DFT results

## ordered MoS1.5Te0.5 (#156), uniaxially strained by -0.75% along [0001]
B3LYP results
computed band gap: 1.05 eV